With HSE06, we obtain for tetragonal Nb2BaLiO6F in I-4m2 a computed band gap of 3.33 eV. With HSE06, we obtain for Cr(NH3)F3 in Aem2 a computed band gap of 5.15 eV. Calculations on Ir3PtGe6 in R3 with r2SCAN yield a computed band gap of 0.00 eV. With GW (G0W0 from r²SCAN), we obtain for trigonal Zn2SrAs2 in P-3m1 a computed band gap of 1.25 eV. Calculations on hexagonal CrPt3O8 in P63mc with HSE06 yield a computed band gap of 0.84 eV. With HSE06, we obtain for RbLaZnBr6 in P-31c a computed band gap of 4.75 eV. Calculations on trigonal Th2CeO6 in P-3m1 with r2SCAN yield a computed band gap of 2.21 eV. With r²SCAN+rVV10, we obtain for La6Co2Ir in P-31m a computed band gap of 0.00 eV. When TlI (Cmcm) is measured, the band gap is 2.8 eV. Calculations on cubic TlI with GW (G0W0 from r²SCAN) yield a computed band gap of 2.87 eV. With r2SCAN, we obtain for monoclinic Ru2Sr2CP2 in C2/m a computed band gap of 0.00 eV. Calculations on Hf(SO4)2·4H2O in Fddd with HSE06 yield a computed band gap of 6.66 eV. Calculations on monoclinic HgPbTl2Br4 in C2/m with HSE06 yield a computed band gap of 2.22 eV. With HSE06, we obtain for NaBa4Am3O12 in Im-3m a computed band gap of 3.22 eV. Calculations on monoclinic Al3MnTi6 in P21/m with r2SCAN yield a computed band gap of 0.00 eV. With r²SCAN+rVV10, we obtain for rhombohedral NpIn2TlBr6 in R3 a computed band gap of 1.87 eV. With HSE06, we obtain for triclinic V3P2O8 in P-1 a computed band gap of 3.26 eV. Calculations on tetragonal ScAgBa2O4 in P4/mmm with HSE06 yield a computed band gap of 3.17 eV. Calculations on cubic UAlSr2O6 in Fm-3m with HSE06 yield a computed band gap of 4.23 eV. With HSE06, we obtain for orthorhombic CoCa2F7 in Pnma a computed band gap of 4.38 eV. With HSE06, we obtain for trigonal Tc2HgO8 in P-3m1 a computed band gap of 4.43 eV. With HSE06, we obtain for Ni7Pt in Fm-3m a computed band gap of 0.00 eV. Calculations on orthorhombic ThCe2S5 in Pnma with HSE06 yield a computed band gap of 2.19 eV. With HSE06, we obtain for monoclinic ordered Y2Te2.5Se0.5 in C2/m a computed band gap of 0.24 eV. Calculations on hexagonal VAlCe3S7 in P63 with HSE06 yield a computed band gap of 2.52 eV.